diaspore (HAlO2) in #62, (010) surface, thickness t = 7.1 Å by GGA-PBEsol → E_vac − E_VBM 6.54 eV
low quartz (SiO2), (0001) surface, thickness t = 9.1 Å by r²SCAN → E_vac − E_VBM 8.71 eV; vs experiment: SiO2 (amorphous): ionisation energy = 9.4 eV
zinc-blende ZnSe in F-43m, (110) surface, 11.8 Å film by r²SCAN → E_vac − E_VBM 5.88 eV; vs experiment: ionisation energy = 6.82 eV ((110) face, photothreshold)
AuAlTe2 in R3m, (11-20) surface, 4.5 Å film by vdW-DF-cx → E_vac − E_VBM 5.33 eV
Cr2ICl5, 2D sheet by WC (remark: doubtful) → E_vac − E_VBM 6.50 eV
HfThSi2O8 in #119, (100) surface, thickness t = 10.3 Å by r2SCAN+rVV10 → E_vac − E_VBM 7.30 eV
ilmenite-type MgGeO3 in R-3, (0001) surface, 4.6 Å film by HSE06@PBE → E_vac − E_VBM 6.41 eV
In4NAs3 in #160, (11-20) surface, thickness t = 4.1 Å by GGA-PBEsol → E_vac − E_VBM 5.18 eV